HSEsol predicts that K2AsBr5 in I4mm has a calculated least direct gap of 3.60 eV, a density of 3.40 g/cm³ and an energy above competing phases of 27 meV/atom.

r2SCAN meta-GGA predicts that Tc2ScAs in Cmcm has an energy of formation of -0.44 eV per atom.